CrCl$_{3}$ (chromium(III) chloride) (space group C2/m, No. 12), 2D form, N = 2 layers / rev-vdW-DF2 / ionization potential 6.72 eV
Sr$_{2}$CuO$_{3}$ (distrontium cuprate) (space group Immm, No. 71), (010) face, t$_{film}$ = 8.0 Å / PBEsol / ionization potential 3.24 eV
Pb$_{4}$SnS$_{2}$Te$_{3}$ (space group R$\bar{3}$m, No. 166), (11$\bar{2}$0) face, t$_{film}$ = 4.4 Å / PBEsol / ionization potential 4.75 eV
Mo2S3Se (space group Cm), sheet, 1 layer / LDA (remark: doubtful) / ionization potential 6.25 eV
SrLi$_{4}$CTe (space group R3m, No. 160), (11$\bar{2}$0) face, t$_{film}$ = 4.3 Å / LDA (remark: doubtful: the cells may differ in a second way, such as a distortion that only some of them made, so their differences needn't come from the stated change) / ionization potential 2.72 eV
InGaAsSb (space group P3m1, No. 156), (11$\bar{2}$0) face, t$_{film}$ = 6.5 Å / PBE / ionization potential 4.92 eV
Sc$_{3}$In$_{2}$GaN$_{6}$ (space group C2/m, No. 12), (010) face, t$_{film}$ = 9.6 Å / r2SCAN / ionization potential 4.22 eV
4H-tin disulfide (space group P6$_{3}$mc, No. 186), 2D form, N = 3 layers / SCAN / ionization potential 6.98 eV; vs measured: SnS2 (P-3m1): ionisation energy = 6.54 eV